First-principles data

* Sr2TiRuO6 in P4/mmm, at 4.5 GPa: PBEsol density of states within about 0.2 eV of the Fermi energy 0.352 states/eV per atom, spin polarization near E_F 14.11 %, largest local magnetic moment (spin contribution) 0.317 μB